First-principles data

MACE-MPA-0 (machine-learned potential) run on HfNb2Mo3 (space group No. 65), cell parameters taken from TiNb2Mo3 (remark: without LO-TO splitting) finished: ω_max(Γ) = 243 cm-1
DFT-PBEsol run on YSc2InN4 (space group No. 123) (remark: without LO-TO splitting) finished: ω_max(Γ) = 522 cm-1